Simulation summary

tetragonal Pd-Al compound Pd₃Al (space group No. 127) by WC+SOC => density of states within about 0.4 eV of the Fermi level 0.625 states/eV per atom
trigonal HfNb₂Ti₃N₆ (hafnium niobium titanium nitride) (space group No. 149) by PBEsol+SOC => density of states within about 0.4 eV of the Fermi level 0.530 states/eV per atom
trigonal Sr₃Fe₂PbO₉ (strontium iron lead oxide) (space group No. 164) by DFT (LDA) => density of states within about 0.4 eV of the Fermi level 0.334 states/eV per atom, spin polarisation near the Fermi level -41.39 %, largest spin moment on one atom 2.536 μB
cubic Pb (space group No. 225) by DFT-PBEsol => density of states within about 0.4 eV of the Fermi level 0.484 states/eV per atom, shear modulus (Hill average) 12.13 GPa, Young's modulus (Hill average) 33.48 GPa, elastic constant C11 54.68 GPa, elastic constant C12 42.78 GPa, elastic constant C44 19.45 GPa; vs measured: shear modulus 5.4 GPa (approximate), Young's modulus 16 GPa, C11 48.8 GPa (single crystal, 298 K), C12 42.3 GPa (single crystal, 298 K, adiabatic), C44 14.9 GPa (single crystal)
Nb2VMn3 (space group P4/mmm) by WC => density of states within about 0.4 eV of the Fermi level 0.565 states/eV per atom
tetragonal Mo-Ni compound MoNi₄ (space group No. 87) by DFT (LDA) => density of states within about 0.4 eV of the Fermi level 1.081 states/eV per atom
monoclinic La-Hg-Hf-Bi compound LaHgHfBi₃ (space group No. 11) by DFT-HSE06 => density of states within about 0.4 eV of the Fermi level 0.311 states/eV per atom
tetragonal Sc-In compound ScIn (space group No. 123) by DFT-r2SCAN => density of states within about 0.4 eV of the Fermi level 0.789 states/eV per atom
orthorhombic LaAuZn₂Ge (lanthanum gold zinc germanide) (space group No. 42) by DFT-PBEsol => density of states within about 0.4 eV of the Fermi level 0.392 states/eV per atom
Mg2ScWO6 (space group R3) by r2SCAN+D3(BJ)-ATM => density of states within about 0.4 eV of the Fermi level 0.551 states/eV per atom
tetragonal Cr-Mo-Ni compound CrMoNi₈ (space group No. 83) by DFT-r2SCAN => density of states within about 0.4 eV of the Fermi level 1.167 states/eV per atom, highest zone-centre vibration of the computed cell 280.2 cm⁻¹, energy of mixing from MoNi4 and CrNi4 in the I4/m structure 5.156 meV/atom
trigonal Hf-Ti-Pt compound Hf₂TiPt₉ (space group No. 164), -2.25% biaxial strain in the (0001) plane, other dimensions held by DFT-r2SCAN => density of states within about 0.4 eV of the Fermi level 0.393 states/eV per atom, energy relative to the unstrained cell 32.48 meV/atom, mean in-plane stress, positive in tension -15.67 GPa
monoclinic TaNb₃S₈ (tantalum niobium sulfide) (space group No. 12) by DFT-r2SCAN => density of states within about 0.4 eV of the Fermi level 0.504 states/eV per atom
orthorhombic Ti-Cd compound Ti₄Cd (space group No. 69) by optPBE-vdW => density of states within about 0.4 eV of the Fermi level 1.202 states/eV per atom
trigonal HfNb₅C₃N₃ (space group No. 156) by AM05 => density of states within about 0.4 eV of the Fermi level 0.339 states/eV per atom
trigonal SnIn₄Te₇ (tin indium telluride) (space group No. 164) by r2SCAN+rVV10 => density of states within about 0.4 eV of the Fermi level 0.287 states/eV per atom